Calculated properties

B2GP-PLYP-D3(BJ)//ωB97X-D3(BJ) gives gaseous C2F3Br (name: bromotrifluoroethylene) (remark: not checked against measurements) an EA (adiabatic) of 0.64 eV and an anion vertical detachment energy of 2.92 eV.
r²SCAN predicts that wurtzite Al0.75Sc0.25N with 2.08% Y on the cation sublattice (stress-free, one quasi-random Al35Sc12YN48 cell, single domain) (remark: not checked against measurements) has a 33 component of the piezoelectric stress tensor e of 2.16 C/m2, a 31 component of the piezoelectric stress tensor e of -0.68 C/m2, a 15 component of the piezoelectric stress tensor e of -0.28 C/m2 and a clamped-film piezoelectric coefficient e31,f of -1.79 C/m2.
DD-r2SCAN gives strontium substituting for hafnium in monoclinic HfO2 (net spin 0 μB at charge 0 and 1 μB at charge -1, in a metastable form at charge -1) (remark: one charge is never the lowest (negative U)) a (0/-) level relative to the valence band maximum of 1.97 eV and a (0/-) level's depth below the conduction band minimum of 4.61 eV.
r²SCAN gives oxygen-vacancy–fluorine complex near the amorphous SiO2/amorphous InGaZnO4 interface (model no. 2) (0.5 Å into the amorphous InGaZnO4 from interface 1) (remark: one site in one model; includes a wider rearrangement of the stack; not checked against measurements) a binding energy of F relative to a free F atom (positive if bound), charge state +1 before and after binding of 6.45 eV.
r²SCAN gives bromine substituting for oxygen in α-quartz SiO2 (net spin 0 μB at charge +1 and 1 μB at charge 0) a total mass-weighted distortion ΔQ (+1/0) of 5.39 amu^½ Å and a largest atomic displacement between the +1 and 0 charge states of 0.90 angstrom.
r²SCAN gives wurtzite GaN with 50% Er on the cation sublattice (stress-free, one quasi-random Ga24Er24N48 cell) (remark: not checked against measurements) a static dielectric constant perpendicular to c at fixed strain of 11.81 and a static dielectric tensor component ε_33 at fixed strain of 15.64.
scalar-relativistic PBE0 gives an isolated pair of neutral Ar and I atoms (lowest electronic state found, classical scattering by the repulsive part of the potential, by centre-of-mass energy) (remark: not checked against measurements) a diffusion cross-section Q⁽¹⁾ at E = 100 eV of 4.95 Å², a diffusion cross-section Q⁽¹⁾ at E = 300 eV of 2.90 Å², a diffusion cross-section Q⁽¹⁾ at E = 1000 eV of 1.43 Å² and a diffusion cross-section Q⁽¹⁾ at E = 3000 eV of 0.693 Å².
ωB97X-D3(BJ) gives gaseous Fe(NO)2 (name: dinitrosyliron) a Hirshfeld charge on Fe of 0.43 e and a Hirshfeld charge on each nitrosyl ligand of -0.22 e.